Si(100)-(2×1):H with one H per dimer atom, etch step (*O)2(*SiH)SiF + HF(g) → (*O)(*SiH)SiF2 + *OH (HF breaking the Si-O back bond; O inserted in two of its back bonds), 1.18 nm² surface cell by transition-state theory on rev-vdW-DF2//r2SCAN+rVV10 (remark: r2SCAN+rVV10 missed its lab check on barriers) => log₁₀[r(1 Torr, 25 °C)/s⁻¹] for reaction from the gas phase (r per free site) -4.4, log₁₀[r(1 Torr, 250 °C)/s⁻¹] for reaction from the gas phase (r per free site) -1.4, log₁₀[r(1 Torr, 600 °C)/s⁻¹] for reaction from the gas phase (r per free site) 0.2, base-10 logarithm of the first-order rate constant in s⁻¹ for reaction of the adsorbed reactant at 25 °C -0.7, base-10 logarithm of the first-order rate constant in s⁻¹ for reaction of the adsorbed reactant at 250 °C 4.6, base-10 logarithm of the first-order rate constant in s⁻¹ for reaction of the adsorbed reactant at 600 °C 7.5